First-principles data

We ran PBEsol+D3(BJ) on C7H7NO2S4 (P21/c) (external pressure of 3 GPa) (remark: doubtful) and found that its electron effective mass m* is 3.09 mₑ. We ran HSE06 hybrid DFT on In2Zn3Se6 (R3) and found that its calculated E_g is 1.91 eV.